Simulation summary

N_O in a-InGaZnO4 (cooling rate 3 K/ps), O site, originally CN = 3 with r(O–Ga) = 1.84, 1.86 Å and r(O–In) = 2.20 Å
functional: r2SCAN
remark: a learned potential made the glass; not checked against measurements, and a related check on crystals missed; a single hole may be bound too weakly; one site in one model; includes a lasting rearrangement of the glass
transition level ε(+/0) measured down from the CBM: 1.14 eV
transition level ε(+/0) measured from the VBM: 0.42 eV